DFT results

SnGeF8 (Cmmm) was studied in r2SCAN+rVV10, where its formation energy per atom equals -2.62 eV per atom.

Within r2SCAN, VReB2 (Amm2) is found to have a crystallographic density D$_x$ of 11.43 g/cm^3, an E$_{coh}$ of 6.77 eV per atom and a DOS at the Fermi level of 0.48 per eV per atom.

KCrF$_3$ (C2/m) was studied in HSE06, where its redshift of the HSE06 gap E$_g$ upon FM alignment of the moments equals 0.41 eV and its HSE06 band gap E$_g$ for ferromagnetic ordering equals 3.29 eV.

Mn$_4$B$_3$C (Pm) was studied in r2SCAN, where its atomic volume equals 8.2 Å³/atom.

Li$_2$MgS$_2$ (P$\bar{3}$m1) was studied in r2SCAN, where its atomic volume equals 16.1 Å³/atom.

Within r2SCAN+rVV10, MnVO$_3$(SO$_4$) (P2$_1$) is found to have a formation energy per atom of -1.96 eV per atom.

Y3O3BrCl2 (Cmme) was studied in r2SCAN+D4, where its calculated energy band gap equals 5.28 eV.

K$_2$TeBr$_2$F$_4$ (I4/mmm) was studied in HSE06, where its calculated E$_g$ (direct) equals 2.85 eV.

C$_3$N$_4$ (P6$_3$/m) was studied in r2SCAN, where its net magnetic moment μ equals 0.00 μ_B/atom.

Cs$_2$Co$_2$O$_5$ (R$\bar{3}$m) was studied in r2SCAN+rVV10, where its crystallographic density D$_x$ equals 4.67 g/cm^3, its formation energy ΔE$_{cp}$ relative to the most competing phases equals 118 meV per atom and its E$_{coh}$ equals 4.21 eV per atom.

SrThBr$_6$ (P$\bar{3}$1c) was studied in r2SCAN+rVV10, where its net magnetic moment μ equals 0.00 μ_B/atom.

Li$_4$NbSe$_2$Cl$_3$ (R3m) was studied in HSE06+D3, where its calculated E$_g$ (direct) equals 1.83 eV, its crystallographic density D$_x$ equals 4.02 g/cm^3 and its formation energy ΔE$_{cp}$ relative to the most competing phases equals 20 meV per atom.

Within HSE06, CuMn$_2$Cr$_2$O$_8$ (Imm2) is found to have a HSE06 band gap of 1.91 eV.

Within a learned potential, Sc2Ti2B5C (Cmcm) (pair: Sc Ti) is found to have a MLIP-predicted minimum pair-swap energy ΔE$_{swap}$ of -0.49 eV and an E(lowest other small-cell ordering) − E(this ordering) by MLIP of -1 meV per atom.

Within r2SCAN+rVV10, CsSn$_2$Br$_5$ (I4/mcm) is found to have a crystallographic density D$_x$ of 4.73 g/cm^3, a formation energy ΔE$_{cp}$ relative to the most competing phases of -21 meV per atom and an E$_{coh}$ of 3.07 eV per atom.

Within HSE06, Rb$_3$LaF$_6$ (R3) is found to have a calculated E$_g$ (direct) of 7.98 eV.